Simulation summary

Within r²SCAN, ordered Mg1.75Zn0.25Ge [P-43m, no. 215] is found to have a highest phonon frequency at q = 0 for the cell used in the calculation of 336.0 cm⁻¹.

Within PBEsol, CuAu-type In0.5Ga0.5As (+3% strain along the [001] axis, no transverse cell relaxation) is found to have an energy difference ΔE with respect to the unstrained lattice of 6.258 meV atom⁻¹ and a longitudinal stress in uniaxial tension (+) or compression (−) of 2.688 GPa.

C6Mo5Zr [P4/mmm, no. 123] was studied in WC (remark: doubtful: it includes the strain energy of another functional's geometry), where its formation energy equals -0.09 eV per atom.

Within PBEsol, Ag2HgS2Se2Sn [Fmm2, no. 42] (+2.4% (001) biaxial strain, out-of-plane dimension fixed) is found to have an energy difference ΔE with respect to the unstrained lattice of 10.35 meV atom⁻¹ and a ⟨σ∥⟩ (tension positive) of 2.557 GPa.

Within HSE06, MoTa3W2 [P2/m, no. 10] is found to have an average DOS within approximately ±0.2 eV of the Fermi level of 0.580 states/eV per atom.

Within r²SCAN, zinc silicon nitride [R-3m, no. 166] is found to have a calculated direct band gap of 3.425 eV.

Within SCAN+rVV10, Cd2MgSe4Zn [R3m, no. 160] is found to have a calculated band-gap energy of 1.28 eV.

Li2BaAsP [I4mm] was studied in PBEsol, where its bulk modulus K equals 44 GPa.